Computed values

scandium niobium nitride (Sc4NbN5) (I4/m) by r2SCAN → mean atomic volume 11.1 Å^3/atom
Mg2IrAs (F-43m) by r²SCAN+rVV10 → mean atomic volume 15.8 Å^3/atom